## clean molybdenum (110) surface, bis(acetylacetonato)dioxomolybdenum adsorbed on a full inhibitor layer of butanethiol (bound by BuSH → C4H9S* + ½ H2; 5.9 per nm²), less one molecule per cell,, in-plane cell area 1.54 nm², pressure of the gas 10 Pa
transition-state theory on rev-vdW-DF2//r2SCAN+rVV10 results
remark: not checked against measurements; with estimated vibrations
common logarithm of the fraction of sites occupied by the intact molecule at equilibrium at 250 °C, disregarding reactions: -9.1

## adsorbate-free wurtzite-type ZnO(10-10), etch step CF4(g) → CF3 (on 1 O) + F (on 2 Zn) (CF4 breaking its C-F bond), 1.34 nm² surface cell
r2SCAN+rVV10 results
scissile F–C bond length in the transition structure: 1.81 Å
TS imag. freq. (lower limit): 319 cm⁻¹

## clean (111) surface of platinum, one impact of a neutral 4 eV Xe atom, 45° off-normal incidence, aimed along a line 0.94 Å from one top-layer Pt atom and 1.90 Å from another, substrate temperature 0 K, depths relative to the highest substrate atom, negative above it
r2SCAN molecular dynamics results
remark: one trajectory, not a mean
nearest-neighbor distance dNN of the projectile at 137.1 fs: 2.42 Å
nearest-neighbor distance dNN of the projectile at 173.1 fs: 2.57 Å
nearest-neighbor distance dNN of the projectile at 245.1 fs: 3.05 Å
nearest-neighbor distance dNN of the projectile at 311.1 fs: 3.57 Å
nearest-neighbor distance dNN of the projectile at 347.1 fs: 3.86 Å
nearest-neighbor distance dNN of the projectile at 419.1 fs: 4.67 Å

## amorphous Si3N4 film surface with NH2 and NH site densities of 4.3 and 4.3 nm⁻², respectively, reaction N-H* + Ru(EtCp)2 → N-Ru(EtCp)* + EtCpH (Ru(EtCp)2 = bis(ethylcyclopentadienyl)ruthenium) at a full inhibitor layer of butyltrihydroxysilane (bound by Si(nBu)(OH)3 + NH2* → SiC4H11O3* + NH3; 3.4 per nm²), less one molecule per cell,, in-plane cell area 1.16 nm², pressure of the gas 10 Pa
transition-state theory on HSE06-D3(BJ)//r2SCAN+rVV10 results
remark: not checked against measurements; an unconfirmed saddle; its edge-sharing tetrahedra may be unusually reactive; one patch of a glass that a learned potential made; the reference layer relaxed to a lower form; the slab has a lower form; with estimated vibrations
log k (base 10, k in s⁻¹) for the surface reaction from the adsorbed state at 250 °C: -23.2

## 3R-MoS2 (R3m), Sn on S's site, on the 3a site with 3 Mo neighbours at a mean 2.40 Å
HSE06 hybrid DFT results
zero-phonon line energy E_ZPL for capture of an electron by the defect with charge 0: 0.84 eV
reorganization energy for electron capture by the q = 0 defect: 0.13 eV
average phonon energy ⟨ħω⟩ for electron trapping at a defect of charge 0: 23 meV
lower bound on the Huang–Rhys factor S for electron capture in charge state 0: 5.8
classical barrier height Eb for radiationless electron capture at defect charge 0: 0.93 eV
emission maximum assuming radiative electron capture by a center of charge 0: 0.70 eV

## dissociative attachment process e + InCl2Br → Cl + InClBr⁻ in the gas phase
B2GP-PLYP-D3(BJ)//ωB97X-D3(BJ) results
remark: not checked against measurements
thermochemical threshold at 0 K: 0.24 eV

## an extra Al atom in amorphous Sc2O3, charge +1, Fermi level at mid-gap, mean over cells' lowest sites
r2SCAN+rVV10 on r2SCAN geometries results
remark: not checked against measurements; a learned potential made the glass; charge or spin leaves the guest in some cells; the glass settled further in some cells
E_sol vs. bulk Al: -1.45 eV
dissolution energy with respect to a free Al atom: -5.19 eV

## bare monoclinic HfO2(-111), reaction Hf(acnac)2* + Hacnac(g) → Hf(acnac)3* + H* (on O) (acnac = 4-iminopent-2-en-2-olate) at a top Hf atom (originally bonded to 6 O), 1.31 nm² cell
rev-vdW-DF2//r2SCAN+rVV10 results
remark: not checked against measurements; a state may be metastable; crowded by its periodic images; the last uptake includes an O atom's return to its site
ligand-uptake reaction energy: -0.50 eV

## α-cristobalite SiO2(101) with 4.9 single silanols per nm², N atom (in C2H7AlN; bonded to 2 H and Al; accepting an H bond from O) of the adsorbed product of the step O-AlEt2* + NH3 → O-AlEt(NH2)* + C2H6 (earlier: AlEt3 monomer binds at O-H and loses Et as C2H6), coverage 0.61 per nm²
HSE06 ΔSCF on r2SCAN+rVV10 geometries results
remark: its lab check passed, but had no case like this; the product may have lower forms
BE(N 1s) relative to E_vac of the surface prior to adsorption (single-line experimental calibration): 403.90 eV

## single-layer Ga2Se3 with an α-In2Se3-type structure, biaxially strained by +2%, initialized in a polar state and then relaxed, six-coordinate metal layer above the four-coordinate one
r2SCAN+rVV10 results
remark: not checked against measurements; another form is lower than the polar one
E_VBM − E_vac(top) at 0.33 of the way from Γ to M: -6.510 eV
Γ-valley conduction band edge Ec relative to the vacuum level on the upper side: -5.205 eV

## 3C-silicon carbide, W_C center, off-centre W configuration, q = +2, n_def = 1 × 10^20 cm^-3, phonon–electron scattering omitted
r2SCAN + T-matrix and Boltzmann transport results
remark: this method missed its lab check on dopants that give free carriers; the defect's scattering is probably a little low
mode-averaged phonon-defect scattering rate at ν = 2 THz: 5.1 ns⁻¹
mode-averaged phonon-defect scattering rate at ν = 3 THz: 120 ns⁻¹
mode-averaged phonon-defect scattering rate at ν = 4 THz: 730 ns⁻¹
mode-averaged phonon-defect scattering rate at ν = 6 THz: 100 ns⁻¹
mode-averaged phonon-defect scattering rate at ν = 8 THz: 200 ns⁻¹
mode-averaged phonon-defect scattering rate at ν = 12 THz: 150 ns⁻¹

## aqueous [Cu(C2H3O2)(OH)(H2O)3], square pyramidal, doublet, ligand bound by 1 carboxyl O; ligand, in any protonation state: acetate
B3LYP-D4/C-PCM with no outer waters results
O–H distance for the bond involving the most positive hydrogen atom: 0.971 Å
zero point energy EZP: 356.7 kJ/mol
coordination number of Cu: 5

## reactant complex of the gas-phase abstraction Rh(EtCp)(chd) + H → Rh(cyclo[C(CHCH3)CHCHCHCH])(chd) + H2, doublet; chd: 1,3-cyclohexadiene
ωB97X-D3(BJ) results
entropy relative to the separated reactants at 298 K and 1 bar: -90.3 J/(mol K)
Rh···H separation in the additional bonding contact between the reactants: 1.56 Å
Mayer bond order of the extra rhodium–hydrogen bond connecting the two reactant fragments: 0.88
sum of Hirshfeld charges on the atoms of the first reactant: 0.10 e
summed atomic spin populations Σρ_spin of the reactant 1 fragment: 0.98

## aqueous cleavage of the Zr-O bond of Zr(OH)3-OSi(OH)3 (a cluster model of a silicate of Zr) by water, hydrolysis in pure water, 3 additional explicit water molecules
ωB97M-V/C-PCM//B3LYP-D4 results
remark: this method missed its lab check; includes the metal's uptake of water; the metal may hold too few waters; forms with a further bridge, which can be much lower, were left out
free energy of the pre-reaction complex with respect to the isolated reactants at 25 °C: -58.1 kJ/mol
ΔG(separated reactants → TS) at 25 °C for Zr–O rupture: 5.7 kJ/mol
ΔG of the product complex vs. separated reactants (25 °C): -26.7 kJ/mol

## YAu2 (I4/mmm, #139)
RPBE results
remark: not checked against measurements
AFS (sum of spin-up and spin-down): 19.0 Å⁻²
average Fermi velocity: 7.34 ×10⁵ m/s
N(EF): 0.388 states/(eV atom)

## hydroxylated anatase TiO2(001) slab with 4.7 terminally bound OH per nm² of surface, Ti atom (in C9H21O6Ti; bonded to 3 O, and to 2 O of the surface) of the adsorbed product of the step O-Ti(OiPr)3* + O3 → O-Ti(OiPr)2(OCMe2-OOOH)* (earlier: Ti(OiPr)4 binds at O-H and loses OiPr as iPrOH), at a coverage of 0.78/nm²
HSE06 ΔSCF on r2SCAN+rVV10 geometries results
remark: its lab check passed, but had no case like this; the real surface's full reconstruction is left out; the product may have lower forms; less sure for a transition metal in a compound
Ti 2p3/2 chemical shift referenced to the substrate's own Ti 2p3/2 line: -0.96 eV